{"compound": "monoclinic Ga₂O₃", "system": "point defect Cᵢ", "method": "r2SCAN meta-GGA", "nearest-neighbor C-O distance (charge state -1) [Å]": 1.32, "nearest-neighbor C-O distance (charge state -2) [Å]": 1.40}
{"compound": "ordered Mg₀.₅Zn₀.₅O", "space_group": "No. 26", "system": "point defect C_Zn, an ordered alloy", "method": "HSE06 hybrid DFT", "remark": "this charge state isn't settled", "nearest-neighbor C-O distance (charge state +2) [Å]": 1.42, "displacement of C from the lattice site in charge state +2 [Å]": 0.03, "nearest-neighbor C-O distance (charge state 0) [Å]": 1.28, "displacement of C from the lattice site in charge state 0 [Å]": 1.35}